Calculated properties

Q: What does RPBE-D3//r²SCAN+rVV10 give for Te(SiMe3)2 adsorbed on α-cristobalite SiO2(101) with 4.9 single silanols per nm² (coverage 0.61 per nm², intact) (remark: the same calculation in r2SCAN+rVV10 missed its lab check)?
A: The ΔE_ads (negative means binding) is -0.83 eV.

Task: estimate the r²SCAN+rVV10 result for AlMe2(OiPr) adsorbed on hydroxylated monoclinic HfO2(-111), with 2.3 terminal OH and 2.3 bridging OH per nm² (not dissociated, surface concentration 0.76E14 cm-2) (remark: not checked against measurements; counts from the monomer, though the vapour can be largely dimers).
Answer: ΔE_ads (negative means binding) -3.25 eV

Q: What does RPBE-D3//r²SCAN+rVV10 give for SiMe2Cl2 adsorbed on Si(100)-(2×1), with one OH and one H on each dimer, and every OH on the same side of the row (not dissociated, surface concentration 0.85E14 cm-2) (remark: not checked against measurements)?
A: The ΔE_ads (negative means binding) is -0.41 eV.

Task: estimate the ωB97M-V//r²SCAN+rVV10 result for (bis(trimethylsilyl)amido)diethylindium adsorbed on hydroxylated α-Al2O3(0001), with 15.3 bridging OH per nm² (not dissociated, surface concentration 0.73E14 cm-2) (remark: not checked against measurements).
Answer: ΔE_ads (negative means binding) -1.71 eV